Calculated properties

Task: estimate the r2SCAN with HSE06 band edges result for BeTe(110) with an Al overlayer (remark: this method failed a lab check: a barrier's change between two contacts on one III–V crystal; this method failed a lab check: a barrier's change between two nitrides or other such compounds on Si or Ge).
Answer: Schottky barrier height for electrons 1.22 eV and Schottky barrier height for holes 1.19 eV

Task: estimate the r2SCAN+rVV10 with HSE06 band edges result for Cu3Al(100) on top of MgB4(100) (remark: this method failed a lab check: a barrier's change between two metals on one substrate).
Answer: Schottky barrier height for electrons 1.06 eV and Schottky barrier height for holes -0.39 eV